r²SCAN gives ZrNiAs in P6_3/mmc an energy of formation of -0.98 eV per atom.
r²SCAN gives Y3Pt5 in Cmcm an energy of formation of -1.24 eV per atom.
r²SCAN+rVV10 gives CsRbNaI3 in P2_1/m an energy of formation of -1.63 eV per atom.
r²SCAN predicts that YGeSb in Cmcm has an energy of formation of -0.79 eV per atom.
r²SCAN+rVV10 gives NiAl2Se4 in R-3m an energy of formation of -0.81 eV per atom.
r²SCAN gives Ba2PmSbO6 in Fm-3m an energy of formation of -2.88 eV per atom.
r²SCAN+rVV10 predicts that CsKMgBr4 in P21/m has an energy of formation of -1.88 eV per atom.
r²SCAN+U predicts that Li3Cr3SiO8 in R-3m has an energy of formation of -2.53 eV per atom.
r²SCAN+rVV10 predicts that C14H16N2O2 in P21 has an energy of formation of -0.17 eV per atom.
r²SCAN+rVV10 gives C16H14Cl2CuN4S2 in P2_1/c an energy of formation of -0.05 eV per atom.
r²SCAN gives Mg3Ag in P6_3cm an energy of formation of -0.13 eV per atom.
r²SCAN+rVV10 gives Ag3Ga3SiSe8 in P-4 an energy of formation of -0.51 eV per atom.